hexagonal SrPdAu₄ (space group P6̄m2), substitutional sodium impurity at the strontium site (Na_Sr), 1 in every 6 substituted by HSE06 (remark: doubtful) → near-Fermi-level density of states (DOS, window half-width ≈ 0.4 eV) 0.187 states/eV per atom
A15 V₃Sn, substitutional molybdenum impurity at the vanadium site (Mo_V), 1 in every 24 substituted by MS-PBEl → near-Fermi-level density of states (DOS, window half-width ≈ 0.4 eV) 1.221 states/eV per atom